Computed values

cesium hexachlorotantalate (C2/m) by DFT (PBEsol) -> effective mass of electrons 1.54 m₀